Calculated properties

- Al-Lu compound Al<sub>2</sub>Lu [Fd-3m], aluminum monovacancy: r2SCAN + dilute-defect thermodynamics (remark: this method missed its lab check on diffusion in compounds) effective (Arrhenius) formation energy at 300 °C (stoichiometric crystal) 1.70 eV, effective (Arrhenius) formation energy at 300 °C (0.2 at.% excess Al) 2.27 eV, effective (Arrhenius) formation energy at 300 °C (0.2 at.% excess Lu) 1.13 eV
- ZrSi2 [Cmcm], interstitial Si, in an open site, not as a dumbbell, lowest such form found: r2SCAN + dilute-defect thermodynamics (remark: not checked against measurements) effective (Arrhenius) formation energy at 300 °C (stoichiometric crystal) 2.90 eV, effective (Arrhenius) formation energy at 300 °C (0.2 at.% excess Si) 2.35 eV, effective (Arrhenius) formation energy at 300 °C (0.2 at.% excess Zr) 4.00 eV
- rhodium silicide [Pnma], rhodium self-interstitial, most favourable hollow-site position identified, excluding dumbbell configurations: PBEsol + dilute-defect thermodynamics (remark: not checked against measurements) effective (Arrhenius) formation energy at 300 °C (stoichiometric crystal) 3.10 eV, effective (Arrhenius) formation energy at 300 °C (0.2 at.% excess Rh) 1.58 eV, effective (Arrhenius) formation energy at 300 °C (0.2 at.% excess Si) 4.60 eV
- tantalum trialuminide [I4/mmm], aluminum-on-tantalum antisite, Strukturbericht D0_22: RPBE + dilute-defect thermodynamics (remark: not checked against measurements) effective (Arrhenius) formation energy at 300 °C (stoichiometric crystal) 2.17 eV, effective (Arrhenius) formation energy at 300 °C (0.2 at.% excess Al) 0.63 eV, effective (Arrhenius) formation energy at 300 °C (0.2 at.% excess Ta) 3.33 eV
- CuAl2 [I4/mcm], Al on Cu's site paired with interstitial Cu, lowest such form found: r2SCAN + dilute-defect thermodynamics (remark: not checked against measurements) effective (Arrhenius) formation energy at 300 °C (stoichiometric crystal) 1.56 eV, effective (Arrhenius) formation energy at 300 °C (0.2 at.% excess Al) 1.33 eV, effective (Arrhenius) formation energy at 300 °C (0.2 at.% excess Cu) 1.79 eV
- Ta2Si [I4/mcm], interstitial Ta, in an open site, not as a dumbbell, lowest such form found: RPBE + dilute-defect thermodynamics (remark: not checked against measurements) effective (Arrhenius) formation energy at 300 °C (stoichiometric crystal) 7.75 eV, effective (Arrhenius) formation energy at 300 °C (0.2 at.% excess Si) 8.56 eV, effective (Arrhenius) formation energy at 300 °C (0.2 at.% excess Ta) 6.64 eV
- Ru-Al compound Ru<sub>2</sub>Al<sub>3</sub> [I4/mmm], aluminum-on-ruthenium antisite: r2SCAN + dilute-defect thermodynamics (remark: not checked against measurements; uses lower magnetic states in which it wasn't relaxed) effective (Arrhenius) formation energy at 300 °C (stoichiometric crystal) 1.84 eV, effective (Arrhenius) formation energy at 300 °C (0.2 at.% excess Al) 0.00 eV, effective (Arrhenius) formation energy at 300 °C (0.2 at.% excess Ru) 3.69 eV
- Al-Ni compound Al<sub>3</sub>Ni [Pnma], aluminum monovacancy, 4-fold Wyckoff position with .m. symmetry: r2SCAN + dilute-defect thermodynamics (remark: this method missed its lab check on diffusion in compounds) effective (Arrhenius) formation energy at 300 °C (stoichiometric crystal) 1.50 eV, effective (Arrhenius) formation energy at 300 °C (0.2 at.% excess Al) 1.88 eV, effective (Arrhenius) formation energy at 300 °C (0.2 at.% excess Ni) 1.22 eV
- Al-Ca compound Al<sub>4</sub>Ca [I4/mmm], aluminum self-interstitial, most favourable hollow-site position identified, excluding dumbbell configurations: RPBE + dilute-defect thermodynamics (remark: not checked against measurements) effective (Arrhenius) formation energy at 300 °C (stoichiometric crystal) 1.72 eV, effective (Arrhenius) formation energy at 300 °C (0.2 at.% excess Al) 1.59 eV, effective (Arrhenius) formation energy at 300 °C (0.2 at.% excess Ca) 2.27 eV
- diplatinum silicide [I4/mmm], silicon-on-platinum antisite: PBEsol + dilute-defect thermodynamics (remark: not checked against measurements) effective (Arrhenius) formation energy at 300 °C (stoichiometric crystal) 2.75 eV, effective (Arrhenius) formation energy at 300 °C (0.2 at.% excess Pt) 4.69 eV, effective (Arrhenius) formation energy at 300 °C (0.2 at.% excess Si) 0.00 eV
- titanium disilicide [Fddd], titanium-on-silicon antisite, lattice parameters ordered a < b < c: r2SCAN + dilute-defect thermodynamics (remark: not checked against measurements) effective (Arrhenius) formation energy at 300 °C (stoichiometric crystal) 2.35 eV, effective (Arrhenius) formation energy at 300 °C (0.2 at.% excess Si) 5.56 eV, effective (Arrhenius) formation energy at 300 °C (0.2 at.% excess Ti) 0.00 eV
- Mo5Si3 [I4/mcm], interstitial Mo, in an open site, not as a dumbbell, lowest such form found: PBEsol + dilute-defect thermodynamics (remark: not checked against measurements) effective (Arrhenius) formation energy at 300 °C (stoichiometric crystal) 6.19 eV, effective (Arrhenius) formation energy at 300 °C (0.2 at.% excess Mo) 5.69 eV, effective (Arrhenius) formation energy at 300 °C (0.2 at.% excess Si) 6.71 eV
- Rh<sub>2</sub>Si (rhodium silicide) [Pnma], silicon self-interstitial, Si-Si split interstitial on the Si site, lowest-energy configuration found: RPBE + dilute-defect thermodynamics (remark: not checked against measurements) effective (Arrhenius) formation energy at 300 °C (stoichiometric crystal) 3.87 eV, effective (Arrhenius) formation energy at 300 °C (0.2 at.% excess Rh) 4.76 eV, effective (Arrhenius) formation energy at 300 °C (0.2 at.% excess Si) 2.18 eV
- Al3Hf [I4/mmm], interstitial Al, Al-Al dumbbell on Al's site, oriented about ⟨001⟩, D022 structure: r2SCAN + dilute-defect thermodynamics (remark: not checked against measurements) effective (Arrhenius) formation energy at 300 °C (stoichiometric crystal) 0.96 eV, effective (Arrhenius) formation energy at 300 °C (0.2 at.% excess Al) 0.38 eV, effective (Arrhenius) formation energy at 300 °C (0.2 at.% excess Hf) 1.20 eV
- Pt-Al compound PtAl [P2<sub>1</sub>3], aluminum self-interstitial, most favourable hollow-site position identified, excluding dumbbell configurations: r2SCAN + dilute-defect thermodynamics (remark: not checked against measurements) effective (Arrhenius) formation energy at 300 °C (stoichiometric crystal) 5.23 eV, effective (Arrhenius) formation energy at 300 °C (0.2 at.% excess Al) 4.01 eV, effective (Arrhenius) formation energy at 300 °C (0.2 at.% excess Pt) 6.00 eV
- dinickel silicide [Pnma], Si on Ni's site paired with interstitial Ni, lowest-energy structure identified: PBEsol + dilute-defect thermodynamics (remark: not checked against measurements) effective (Arrhenius) formation energy at 300 °C (stoichiometric crystal) 4.20 eV, effective (Arrhenius) formation energy at 300 °C (0.2 at.% excess Ni) 4.80 eV, effective (Arrhenius) formation energy at 300 °C (0.2 at.% excess Si) 2.60 eV
- Al6Re [Cmcm], interstitial Al, Al-Al dumbbell on Al's site, oriented about ⟨1-12⟩: r2SCAN + dilute-defect thermodynamics (remark: not checked against measurements) effective (Arrhenius) formation energy at 300 °C (stoichiometric crystal) 1.29 eV, effective (Arrhenius) formation energy at 300 °C (0.2 at.% excess Al) 1.11 eV, effective (Arrhenius) formation energy at 300 °C (0.2 at.% excess Re) 1.57 eV
- dizirconium silicide [I4/mcm], zirconium monovacancy: PBEsol + dilute-defect thermodynamics (remark: the same calculation in r2SCAN missed its lab check on diffusion in compounds) effective (Arrhenius) formation energy at 300 °C (stoichiometric crystal) 3.88 eV, effective (Arrhenius) formation energy at 300 °C (0.2 at.% excess Si) 3.07 eV, effective (Arrhenius) formation energy at 300 °C (0.2 at.% excess Zr) 4.90 eV
- NiAl [Pm-3m], interstitial Ni, Ni-Ni dumbbell on Ni's site, oriented about ⟨101⟩: RPBE + dilute-defect thermodynamics (remark: not checked against measurements) effective (Arrhenius) formation energy at 300 °C (stoichiometric crystal) 3.60 eV, effective (Arrhenius) formation energy at 300 °C (0.2 at.% excess Al) 4.21 eV, effective (Arrhenius) formation energy at 300 °C (0.2 at.% excess Ni) 3.29 eV
- Cu-Al compound Cu<sub>3</sub>Al [Pmmn], aluminum-on-copper antisite, Wyckoff multiplicity 4, point symmetry m.., axes chosen so that b > a: RPBE + dilute-defect thermodynamics (remark: not checked against measurements) effective (Arrhenius) formation energy at 300 °C (stoichiometric crystal) 0.32 eV, effective (Arrhenius) formation energy at 300 °C (0.2 at.% excess Al) 0.06 eV, effective (Arrhenius) formation energy at 300 °C (0.2 at.% excess Cu) 0.57 eV
- Zr4Al3 [P6/mmm], Al on Zr's site, site of multiplicity 2 and symmetry -6m2: RPBE + dilute-defect thermodynamics (remark: not checked against measurements) effective (Arrhenius) formation energy at 300 °C (stoichiometric crystal) 1.41 eV, effective (Arrhenius) formation energy at 300 °C (0.2 at.% excess Al) -0.01 eV, effective (Arrhenius) formation energy at 300 °C (0.2 at.% excess Zr) 2.83 eV
- pentatungsten trisilicide [I4/mcm], tungsten-on-silicon antisite, site with 4 equivalent positions in the cell and 422 symmetry: r2SCAN + dilute-defect thermodynamics (remark: not checked against measurements) effective (Arrhenius) formation energy at 300 °C (stoichiometric crystal) 1.55 eV, effective (Arrhenius) formation energy at 300 °C (0.2 at.% excess Si) 2.88 eV, effective (Arrhenius) formation energy at 300 °C (0.2 at.% excess W) 1.05 eV
- Ti5Si3 [P63/mcm], interstitial Si, in an open site, not as a dumbbell, lowest such form found: RPBE + dilute-defect thermodynamics (remark: not checked against measurements) effective (Arrhenius) formation energy at 300 °C (stoichiometric crystal) 1.46 eV, effective (Arrhenius) formation energy at 300 °C (0.2 at.% excess Si) 0.00 eV, effective (Arrhenius) formation energy at 300 °C (0.2 at.% excess Ti) 2.38 eV
- Al-Li compound Al<sub>3</sub>Li [Pm-3m], lithium self-interstitial, most favourable hollow-site position identified, excluding dumbbell configurations: r2SCAN + dilute-defect thermodynamics (remark: not checked against measurements) effective (Arrhenius) formation energy at 300 °C (stoichiometric crystal) 2.27 eV, effective (Arrhenius) formation energy at 300 °C (0.2 at.% excess Al) 2.35 eV, effective (Arrhenius) formation energy at 300 °C (0.2 at.% excess Li) 2.19 eV
- hafnium monosilicide [Pnma], silicon self-interstitial, most favourable hollow-site position identified, excluding dumbbell configurations: PBEsol + dilute-defect thermodynamics (remark: not checked against measurements) effective (Arrhenius) formation energy at 300 °C (stoichiometric crystal) 4.53 eV, effective (Arrhenius) formation energy at 300 °C (0.2 at.% excess Hf) 6.88 eV, effective (Arrhenius) formation energy at 300 °C (0.2 at.% excess Si) 3.03 eV
- zirconium trialuminide [I4/mmm], zirconium monovacancy, Al3Zr-type structure: RPBE + dilute-defect thermodynamics (remark: the same calculation in r2SCAN missed its lab check on diffusion in compounds) effective (Arrhenius) formation energy at 300 °C (stoichiometric crystal) 1.43 eV, effective (Arrhenius) formation energy at 300 °C (0.2 at.% excess Al) 0.04 eV, effective (Arrhenius) formation energy at 300 °C (0.2 at.% excess Zr) 2.50 eV
- Au-Al compound AuAl [P2<sub>1</sub>/m], gold monovacancy, Wyckoff multiplicity 2, site symmetry m, lowest such form found, β = 92°: r2SCAN + dilute-defect thermodynamics (remark: this method missed its lab check on diffusion in compounds) effective (Arrhenius) formation energy at 300 °C (stoichiometric crystal) 0.75 eV, effective (Arrhenius) formation energy at 300 °C (0.2 at.% excess Al) 0.33 eV, effective (Arrhenius) formation energy at 300 °C (0.2 at.% excess Au) 1.31 eV
- zirconium monosilicide [Cmcm], zirconium-on-silicon antisite: RPBE + dilute-defect thermodynamics (remark: not checked against measurements) effective (Arrhenius) formation energy at 300 °C (stoichiometric crystal) 4.89 eV, effective (Arrhenius) formation energy at 300 °C (0.2 at.% excess Si) 7.77 eV, effective (Arrhenius) formation energy at 300 °C (0.2 at.% excess Zr) 0.69 eV
- Os-Al compound Os<sub>2</sub>Al<sub>3</sub> [I4/mmm], aluminum-on-osmium antisite: RPBE + dilute-defect thermodynamics (remark: not checked against measurements; uses lower magnetic states in which it wasn't relaxed) effective (Arrhenius) formation energy at 300 °C (stoichiometric crystal) 1.28 eV, effective (Arrhenius) formation energy at 300 °C (0.2 at.% excess Al) 0.00 eV, effective (Arrhenius) formation energy at 300 °C (0.2 at.% excess Os) 2.57 eV
- Al-Y compound Al<sub>2</sub>Y [Fd-3m], yttrium self-interstitial, most favourable hollow-site position identified, excluding dumbbell configurations: RPBE + dilute-defect thermodynamics (remark: not checked against measurements) effective (Arrhenius) formation energy at 300 °C (stoichiometric crystal) 6.01 eV, effective (Arrhenius) formation energy at 300 °C (0.2 at.% excess Al) 7.08 eV, effective (Arrhenius) formation energy at 300 °C (0.2 at.% excess Y) 4.85 eV
- Ru<sub>2</sub>Si (ruthenium silicide) [Pnma], ruthenium self-interstitial, (Ru-Ru)_Ru dumbbell interstitial, ~⟨010⟩ orientation: RPBE + dilute-defect thermodynamics (remark: not checked against measurements) effective (Arrhenius) formation energy at 300 °C (stoichiometric crystal) 3.99 eV, effective (Arrhenius) formation energy at 300 °C (0.2 at.% excess Ru) 3.66 eV, effective (Arrhenius) formation energy at 300 °C (0.2 at.% excess Si) 4.32 eV
- Pt-Al compound Pt<sub>2</sub>Al<sub>3</sub> [P-3m1], platinum monovacancy: RPBE + dilute-defect thermodynamics (remark: the same calculation in r2SCAN missed its lab check on diffusion in compounds) effective (Arrhenius) formation energy at 300 °C (stoichiometric crystal) 1.40 eV, effective (Arrhenius) formation energy at 300 °C (0.2 at.% excess Al) 0.43 eV, effective (Arrhenius) formation energy at 300 °C (0.2 at.% excess Pt) 2.77 eV